Calculated properties

We ran r2SCAN+rVV10 with HSE06 band edges on rhombohedral Al₂O₃ (0001) grown on cubic CuBr (111)A and found that its valence band lineup (Al₂O₃ measured from CuBr) is -0.84 eV and its conduction band lineup (Al₂O₃ measured from CuBr) is 5.16 eV.
We ran hybrid DFT (HSE06) on Er₃Si₅(0001)/Si(111) interface with As substituted for Si (1.3×10¹⁴ per cm²) (remark: a lone dopant may differ; an idealized interface; the same calculation in r2SCAN failed its lab check) and found that its n-type SBH is 0.18 eV and its p-type SBH is 0.97 eV.
We ran HSE06+SOC on Al0.3125Ga0.6875Sb/GaSb on GaSb(110) and found that its conduction band lineup (GaSb measured from Al₀.₃₁₂₅Ga₀.₆₈₇₅Sb) is -0.259 eV, its valence band lineup (Al₀.₃₁₂₅Ga₀.₆₈₇₅Sb measured from GaSb) is -0.131 eV, its calculated energy gap of Al₀.₃₁₂₅Ga₀.₆₈₇₅Sb is 0.983 eV and its calculated energy gap of GaSb is 0.593 eV.
We ran r2SCAN+rVV10 with HSE06 band edges on cubic CdSe (110) grown on half-Heusler HoNiSb (110) (remark: 4f levels left out) and found that its valence band lineup (CdSe measured from HoNiSb) is -1.37 eV and its conduction band lineup (CdSe measured from HoNiSb) is -0.40 eV.